Calculated properties

A sheet of AgBiCl4 (on the lattice of NaBiCl4) was studied in PBEsol (remark: doubtful), where its electron effective mass equals 0.57 m_e.

Within r2SCAN, cotunnite (Cl$_2$Pb) (remark: doubtful) is found to have an electron effective mass of 0.77 m_e.

ordered Mg$_{0.5}$Zn$_{0.5}$Cl$_2$ (space group P$\bar{4}$m2) was studied in r2SCAN+D3(BJ), where its electron effective mass equals 0.45 m_e.

Zr2HfTiO8 (space group Immm) (+1.6% biaxial strain in the (001) plane) was studied in PBEsol (remark: doubtful), where its electron effective mass equals 1.29 m_e.

Within PBEsol, GeN$_4$Si$_2$ (space group Imma) (-0.8% biaxial strain in the (001) plane) is found to have an electron effective mass of 0.32 m_e.

AlGa$_5$P$_6$ (space group Cm) (-2% biaxial strain in the (001) plane) was studied in GLLB-SC (remark: doubtful), where its electron effective mass equals 0.37 m_e.

F$_6$InSc (space group P$\bar{3}$m1) (on the lattice of YScF6) was studied in PBEsol, where its electron effective mass equals 0.58 m_e.

Within LAK, HNaO$_4$Se (space group P2$_1$/c) is found to have an electron effective mass of 0.56 m_e.

Within vdW-DF-C09, ordered CdS$_{0.5}$Se$_{0.5}$ (space group P3m1) is found to have an electron effective mass of 0.08 m_e.

Within PBE, AlAs$_2$Ga$_2$P (space group I$\bar{4}$m2) is found to have an electron effective mass of 0.07 m_e.

A 2D sheet of Al$_2$GaInSe$_6$ (+1.2% biaxial strain in its plane) was studied in PBE+D3(BJ), where its electron effective mass equals 0.41 m_e.

A 2D sheet of HfPtS$_2$Se$_2$ (+1.6% biaxial strain in its plane) was studied in r2SCAN, where its electron effective mass equals 0.38 m_e.